{"compound": "Zr₃Al", "space_group": "No. 221", "system": "at 8 GPa", "method": "GGA-PBEsol", "lattice constant a [Å]": 4.235, "density [g/cm³]": 6.575, "mean distance to the nearest neighbour [Å]": 2.994, "shortest distance from Zr to its first shell of neighbours [Å]": 2.994, "longest distance from Zr to its first shell of neighbours [Å]": 2.994, "change in volume [%]": -6.412, "experimental value": "Zr3Al (L1_2, Pm-3m) at ambient pressure: a = 4.381 Å; Zr3Al (Pm-3m) at ambient pressure: density 5.971 g/cm³ (X-ray density)"}